DFT results

At the r²SCAN level, an O atom (bonded to 2 In and 1 Ga; 3.06 Å from the defect) at interstitial H (charge -1; as H on metal; nearest metals Ga at 1.5 Å, Ga at 2.2 Å, Ga at 2.8 Å, Ga at 3.1 Å and Ga at 3.7 Å) in a-In-Ga-O (cation ratio In:Ga = 1:2) (remark: not checked against measurements; a learned potential made the glass; usually not the lowest form at this charge; includes a lasting rearrangement of the glass; without the cell's charged background, about 0.2 eV higher per unit of positive charge; with the core hole its sign may differ) shows an initial-state contribution to the O 1s binding energy shift from the average over O atoms in the defect-free film of -0.77 eV and an initial-state chemical shift of the O 1s XPS binding energy from the same atom's defect-free value of -0.48 eV.
According to r²SCAN, an O atom (bonded to 1 In, 1 Ga and 1 Zn; 3.52 Å from the defect) at interstitial H (charge +1; as a hydroxyl; nearest metals In at 2.7 Å, Ga at 2.9 Å, In at 2.9 Å, Ga at 3.2 Å and Ga at 3.3 Å) in amorphous mixed oxide of indium, gallium and zinc in the atomic proportions 1:2:1 (remark: not checked against measurements; a learned potential made the glass; includes a lasting rearrangement of the glass; without the cell's charged background, about 0.2 eV higher per unit of positive charge; with the core hole its sign may differ) has an initial-state contribution to the O 1s binding energy shift from the average over O atoms in the defect-free film of -0.06 eV and an initial-state chemical shift of the O 1s XPS binding energy from the same atom's defect-free value of -0.06 eV.
According to r²SCAN, an O atom (bonded to 4 Zn; 2.27 Å from the defect) at interstitial H (charge -1; as a hydroxyl; nearest metals Ga at 2.3 Å, Zn at 2.4 Å, Zn at 2.5 Å, Zn at 2.6 Å and Zn at 2.6 Å) in amorphous In-Ga-Zn oxide (In:Ga:Zn = 1:3:6) (remark: not checked against measurements; a learned potential made the glass; metals trap two of the electrons, and in HSE06 such forms are almost never as stable as charge +1; includes a lasting rearrangement of the glass; without the cell's charged background, about 0.2 eV higher per unit of positive charge; with the core hole its sign may differ) has an initial-state contribution to the O 1s binding energy shift from the average over O atoms in the defect-free film of -0.44 eV and an initial-state chemical shift of the O 1s XPS binding energy from the same atom's defect-free value of -0.49 eV.
According to r²SCAN, an O atom (bonded to 1 In, 1 Ga and 1 Zn; 3.18 Å from the defect) at interstitial H (charge -1; as H on metal; nearest metals Zn at 1.6 Å, In at 1.9 Å, Zn at 2.6 Å, Ga at 3.0 Å and In at 3.3 Å) in amorphous InGaZnO4 (remark: not checked against measurements; a learned potential made the glass; usually not the lowest form at this charge; without the cell's charged background, about 0.2 eV higher per unit of positive charge; with the core hole its sign may differ) has an initial-state contribution to the O 1s binding energy shift from the average over O atoms in the defect-free film of -0.87 eV and an initial-state chemical shift of the O 1s XPS binding energy from the same atom's defect-free value of 0.15 eV.
According to r²SCAN, an O atom (bonded to 1 In and 2 Ga; 2.67 Å from the defect) at an O vacancy holding one H (charge -1; as H on metal; the missing O was bonded to 1 In and 2 Ga; nearest metals Ga at 1.9 Å, Ga at 2.1 Å, In at 2.2 Å, In at 3.5 Å and Ga at 3.7 Å) in a-In-Ga-O (cation ratio In:Ga = 1:1) (remark: not checked against measurements; a learned potential made the glass; metals trap two of the electrons, and in HSE06 such forms are almost never as stable as charge +1; without the cell's charged background, about 0.2 eV higher per unit of positive charge; with the core hole its sign may differ) has an initial-state contribution to the O 1s binding energy shift from the average over O atoms in the defect-free film of 0.07 eV and an initial-state chemical shift of the O 1s XPS binding energy from the same atom's defect-free value of 0.12 eV.
At the r²SCAN level, an O atom (bonded to 3 In and 1 Zn; 2.95 Å from the defect) at an O vacancy (charge +2; the missing O was bonded to 3 In and 1 Ga; nearest metals In at 2.0 Å, In at 2.4 Å, In at 2.7 Å, Ga at 2.9 Å and In at 3.2 Å) in amorphous mixed oxide of indium, gallium and zinc in the atomic proportions 4:2:3 (remark: not checked against measurements; a learned potential made the glass; without the cell's charged background, about 0.2 eV higher per unit of positive charge; with the core hole its sign may differ) shows an initial-state contribution to the O 1s binding energy shift from the average over O atoms in the defect-free film of -0.37 eV and an initial-state chemical shift of the O 1s XPS binding energy from the same atom's defect-free value of -0.19 eV.
At the r²SCAN level, an O atom (bonded to 3 In and 1 Zn; 3.24 Å from the defect) at an O vacancy holding one H (charge -1; as H on metal; the missing O was bonded to 1 In, 1 Ga and 1 Zn; nearest metals In at 1.7 Å, In at 2.0 Å, In at 2.3 Å, Zn at 2.3 Å and Zn at 3.7 Å) in amorphous mixed oxide of indium, gallium and zinc in the atomic proportions 5:1:6 (remark: not checked against measurements; a learned potential made the glass; the structure isn't a minimum in HSE06; metals trap two of the electrons, and in HSE06 such forms are almost never as stable as charge +1; without the cell's charged background, about 0.2 eV higher per unit of positive charge; with the core hole its sign may differ) shows an initial-state contribution to the O 1s binding energy shift from the average over O atoms in the defect-free film of -0.21 eV and an initial-state chemical shift of the O 1s XPS binding energy from the same atom's defect-free value of -0.09 eV.
According to r²SCAN, an O atom (bonded to 1 Ga and 3 Zn; 2.62 Å from the defect) at an O vacancy holding one H (charge -1; as H on metal; the missing O was bonded to 4 Zn; nearest metals Zn at 1.4 Å, Zn at 1.6 Å, Zn at 1.8 Å, Zn at 2.2 Å and Zn at 3.6 Å) in a-Ga-Zn-O (cation ratio Ga:Zn = 1:5) (remark: not checked against measurements; a learned potential made the glass; metals trap two of the electrons, and in HSE06 such forms are almost never as stable as charge +1; without the cell's charged background, about 0.2 eV higher per unit of positive charge; with the core hole its sign may differ) has an initial-state contribution to the O 1s binding energy shift from the average over O atoms in the defect-free film of 0.44 eV and an initial-state chemical shift of the O 1s XPS binding energy from the same atom's defect-free value of 0.28 eV.
At the r²SCAN level, an O atom (bonded to 3 Ga; 3.56 Å from the defect) at an O vacancy holding two H (charge +2; as one H on metal and a hydroxyl; the missing O was bonded to 3 Ga; nearest metals Ga at 1.8 Å, Ga at 1.9 Å, Ga at 2.4 Å, Ga at 3.1 Å and Ga at 3.5 Å) in a-Ga₂O₃ (remark: not checked against measurements; a learned potential made the glass; without the cell's charged background, about 0.2 eV higher per unit of positive charge; with the core hole its sign may differ) shows an initial-state contribution to the O 1s binding energy shift from the average over O atoms in the defect-free film of 1.15 eV and an initial-state chemical shift of the O 1s XPS binding energy from the same atom's defect-free value of 0.29 eV.
According to r²SCAN, an O atom (bonded to 2 In and 1 Zn; 3.57 Å from the defect) at interstitial H (charge +1; as a hydroxyl; nearest metals Zn at 2.4 Å, Zn at 2.5 Å, In at 2.8 Å, Ga at 3.0 Å and In at 3.1 Å) in amorphous mixed oxide of indium, gallium and zinc in the atomic proportions 2:1:2 (remark: not checked against measurements; a learned potential made the glass; without the cell's charged background, about 0.2 eV higher per unit of positive charge; with the core hole its sign may differ) has an initial-state contribution to the O 1s binding energy shift from the average over O atoms in the defect-free film of -0.17 eV and an initial-state chemical shift of the O 1s XPS binding energy from the same atom's defect-free value of 0.21 eV.
At the r²SCAN level, an O atom (bonded to 3 In and 1 Zn; 2.72 Å from the defect) at interstitial H (charge +1; as a hydroxyl; nearest metals In at 2.3 Å, Zn at 2.5 Å, In at 2.6 Å, In at 2.6 Å and In at 2.9 Å) in a-In-Zn-O (cation ratio In:Zn = 1:1) (remark: not checked against measurements; a learned potential made the glass; without the cell's charged background, about 0.2 eV higher per unit of positive charge; with the core hole its sign may differ) shows an initial-state contribution to the O 1s binding energy shift from the average over O atoms in the defect-free film of 0.02 eV and an initial-state chemical shift of the O 1s XPS binding energy from the same atom's defect-free value of 0.01 eV.
At the r²SCAN level, an O atom (bonded to 3 Ga; 3.24 Å from the defect) at an O vacancy (charge 0; the missing O was bonded to 2 Ga and 1 Zn; nearest metals Ga at 1.5 Å, Ga at 1.7 Å, Zn at 2.2 Å, Ga at 3.2 Å and Ga at 3.3 Å) in amorphous Ga-Zn oxide (Ga:Zn = 2:1) (remark: not checked against measurements; a learned potential made the glass; with the core hole its sign may differ) shows an initial-state contribution to the O 1s binding energy shift from the average over O atoms in the defect-free film of -0.15 eV and an initial-state chemical shift of the O 1s XPS binding energy from the same atom's defect-free value of -0.15 eV.
According to r²SCAN, an O atom (bonded to 4 Zn; 3.27 Å from the defect) (the higher in shift of 2 such) at an O vacancy (charge +2; the missing O was bonded to 4 Zn; nearest metals Zn at 1.9 Å, Zn at 2.3 Å, Zn at 2.3 Å, Zn at 2.6 Å and Zn at 3.1 Å) in a-In-Zn-O (cation ratio In:Zn = 1:5) (remark: not checked against measurements; a learned potential made the glass; without the cell's charged background, about 0.2 eV higher per unit of positive charge; with the core hole its sign may differ) has an initial-state contribution to the O 1s binding energy shift from the average over O atoms in the defect-free film of 0.03 eV and an initial-state chemical shift of the O 1s XPS binding energy from the same atom's defect-free value of -0.05 eV.
According to r²SCAN, an O atom (bonded to 3 In and 1 Zn; 3.58 Å from the defect) at an O vacancy (charge +2; the missing O was bonded to 3 In; nearest metals In at 2.1 Å, In at 2.3 Å, In at 2.5 Å, In at 2.9 Å and In at 3.4 Å) in amorphous mixed oxide of indium, gallium and zinc in the atomic proportions 10:1:1 (remark: not checked against measurements; a learned potential made the glass; without the cell's charged background, about 0.2 eV higher per unit of positive charge; with the core hole its sign may differ) has an initial-state contribution to the O 1s binding energy shift from the average over O atoms in the defect-free film of 0.47 eV and an initial-state chemical shift of the O 1s XPS binding energy from the same atom's defect-free value of -0.08 eV.
According to r²SCAN, an O atom (bonded to 4 In; 3.05 Å from the defect) at an O vacancy holding two H (charge +2; as one H on metal and a hydroxyl; the missing O was bonded to 4 In and 1 Zn; nearest metals Zn at 2.0 Å, In at 2.3 Å, In at 2.6 Å, In at 2.7 Å and In at 2.8 Å) in a-In-Zn-O (cation ratio In:Zn = 5:1) (remark: not checked against measurements; a learned potential made the glass; without the cell's charged background, about 0.2 eV higher per unit of positive charge; with the core hole its sign may differ) has an initial-state contribution to the O 1s binding energy shift from the average over O atoms in the defect-free film of 0.58 eV and an initial-state chemical shift of the O 1s XPS binding energy from the same atom's defect-free value of 0.26 eV.
According to r²SCAN, an O atom (bonded to 2 In, 1 Ga and 1 Zn; to 2 In and 1 Ga without the defect; 2.13 Å from the defect) at an O vacancy (charge 0; the missing O was bonded to 3 In and 1 Ga; nearest metals In at 1.5 Å, In at 1.9 Å, Ga at 2.4 Å, In at 2.8 Å and Zn at 3.2 Å) in amorphous mixed oxide of indium, gallium and zinc in the atomic proportions 2:1:1 (remark: not checked against measurements; a learned potential made the glass; includes a lasting rearrangement of the glass; with the core hole its sign may differ) has an initial-state contribution to the O 1s binding energy shift from the average over O atoms in the defect-free film of 0.35 eV and an initial-state chemical shift of the O 1s XPS binding energy from the same atom's defect-free value of 0.41 eV.
At the r²SCAN level, an O atom (bonded to 1 Ga and 2 Zn; 3.00 Å from the defect) at interstitial H (charge +1; as a hydroxyl; nearest metals In at 2.5 Å, Zn at 2.5 Å, Zn at 2.5 Å, Ga at 2.9 Å and In at 3.2 Å) in amorphous In-Ga-Zn oxide (In:Ga:Zn = 1:1:2) (remark: not checked against measurements; a learned potential made the glass; without the cell's charged background, about 0.2 eV higher per unit of positive charge; with the core hole its sign may differ) shows an initial-state contribution to the O 1s binding energy shift from the average over O atoms in the defect-free film of -0.41 eV and an initial-state chemical shift of the O 1s XPS binding energy from the same atom's defect-free value of -0.11 eV.
At the r²SCAN level, an O atom (bonded to 1 In and 2 Ga; 2.03 Å from the defect) at interstitial H (charge +1; as a hydroxyl; nearest metals Ga at 2.4 Å, Zn at 2.6 Å, In at 2.7 Å, Ga at 2.8 Å and In at 2.9 Å) in amorphous mixed oxide of indium, gallium and zinc in the atomic proportions 2:2:1 (remark: not checked against measurements; a learned potential made the glass; without the cell's charged background, about 0.2 eV higher per unit of positive charge; with the core hole its sign may differ) shows an initial-state contribution to the O 1s binding energy shift from the average over O atoms in the defect-free film of -0.21 eV and an initial-state chemical shift of the O 1s XPS binding energy from the same atom's defect-free value of 0.22 eV.
At the r²SCAN level, an O atom (bonded to 1 Ga and 2 Zn; 3.82 Å from the defect) at an O vacancy holding one H (charge +1; as H on metal; the missing O was bonded to 1 In, 1 Ga and 2 Zn; nearest metals Ga at 1.7 Å, Zn at 2.1 Å, Zn at 2.3 Å, In at 2.8 Å and Ga at 3.5 Å) in amorphous mixed oxide of indium, gallium and zinc in the atomic proportions 1:3:2 (remark: not checked against measurements; a learned potential made the glass; without the cell's charged background, about 0.2 eV higher per unit of positive charge; with the core hole its sign may differ) shows an initial-state contribution to the O 1s binding energy shift from the average over O atoms in the defect-free film of -0.61 eV and an initial-state chemical shift of the O 1s XPS binding energy from the same atom's defect-free value of -0.02 eV.
At the r²SCAN level, an O atom (bonded to 2 In, 1 Ga and 1 Zn; 3.21 Å from the defect) at an O vacancy holding one H (charge +1; as H on metal; the missing O was bonded to 2 In and 2 Zn; nearest metals Zn at 1.8 Å, In at 2.2 Å, Zn at 2.6 Å, In at 3.1 Å and Ga at 3.1 Å) in amorphous mixed oxide of indium, gallium and zinc in the atomic proportions 3:1:1 (remark: not checked against measurements; a learned potential made the glass; without the cell's charged background, about 0.2 eV higher per unit of positive charge; with the core hole its sign may differ) shows an initial-state contribution to the O 1s binding energy shift from the average over O atoms in the defect-free film of 0.44 eV and an initial-state chemical shift of the O 1s XPS binding energy from the same atom's defect-free value of 0.22 eV.
At the r²SCAN level, an O atom (bonded to 2 In and 1 Ga; 3.21 Å from the defect) at an O vacancy (charge +2; the missing O was bonded to 2 In and 1 Ga; nearest metals In at 2.1 Å, Ga at 2.4 Å, In at 2.8 Å, In at 3.1 Å and In at 3.5 Å) in a-In-Ga-O (cation ratio In:Ga = 3:1) (remark: not checked against measurements; a learned potential made the glass; includes a lasting rearrangement of the glass; without the cell's charged background, about 0.2 eV higher per unit of positive charge; with the core hole its sign may differ) shows an initial-state contribution to the O 1s binding energy shift from the average over O atoms in the defect-free film of 0.48 eV and an initial-state chemical shift of the O 1s XPS binding energy from the same atom's defect-free value of 0.32 eV.
According to r²SCAN, an O atom (bonded to 2 In and 1 Ga; 2.61 Å from the defect) at an O vacancy (charge +2; the missing O was bonded to 3 In and 1 Ga; nearest metals In at 2.1 Å, In at 2.5 Å, In at 2.5 Å, Ga at 2.8 Å and Ga at 3.7 Å) in amorphous mixed oxide of indium, gallium and zinc in the atomic proportions 3:2:1 (remark: not checked against measurements; a learned potential made the glass; without the cell's charged background, about 0.2 eV higher per unit of positive charge; with the core hole its sign may differ) has an initial-state contribution to the O 1s binding energy shift from the average over O atoms in the defect-free film of -0.01 eV and an initial-state chemical shift of the O 1s XPS binding energy from the same atom's defect-free value of 0.05 eV.
At the r²SCAN level, an O atom (bonded to 3 In and 1 Zn; 3.61 Å from the defect) at interstitial H (charge +1; as a hydroxyl; nearest metals Zn at 2.5 Å, In at 2.7 Å, In at 2.7 Å, In at 2.7 Å and Zn at 2.9 Å) in amorphous mixed oxide of indium, gallium and zinc in the atomic proportions 2:1:3 (remark: not checked against measurements; a learned potential made the glass; includes a lasting rearrangement of the glass; without the cell's charged background, about 0.2 eV higher per unit of positive charge; with the core hole its sign may differ) shows an initial-state contribution to the O 1s binding energy shift from the average over O atoms in the defect-free film of 0.30 eV and an initial-state chemical shift of the O 1s XPS binding energy from the same atom's defect-free value of 0.11 eV.
At the r²SCAN level, an O atom (bonded to 2 In and 1 Zn; 3.63 Å from the defect) at an O vacancy (charge 0; the missing O was bonded to 2 In and 2 Zn; nearest metals Zn at 1.7 Å, In at 1.8 Å, In at 2.1 Å, Zn at 2.9 Å and Zn at 3.5 Å) in a-In-Zn-O (cation ratio In:Zn = 1:2) (remark: not checked against measurements; a learned potential made the glass; it may ionize in a larger cell; with the core hole its sign may differ) shows an initial-state contribution to the O 1s binding energy shift from the average over O atoms in the defect-free film of -0.47 eV and an initial-state chemical shift of the O 1s XPS binding energy from the same atom's defect-free value of -0.12 eV.
At the r²SCAN level, an O atom (bonded to 2 Ga and 2 Zn; 3.07 Å from the defect) at interstitial H (charge -1; as H on metal; nearest metals Zn at 1.7 Å, Zn at 1.7 Å, In at 3.0 Å, In at 3.2 Å and Ga at 3.3 Å) in amorphous mixed oxide of indium, gallium and zinc in the atomic proportions 3:1:2 (remark: not checked against measurements; a learned potential made the glass; the structure isn't a minimum in HSE06; usually not the lowest form at this charge; includes a lasting rearrangement of the glass; without the cell's charged background, about 0.2 eV higher per unit of positive charge; with the core hole its sign may differ) shows an initial-state contribution to the O 1s binding energy shift from the average over O atoms in the defect-free film of 0.28 eV and an initial-state chemical shift of the O 1s XPS binding energy from the same atom's defect-free value of -0.14 eV.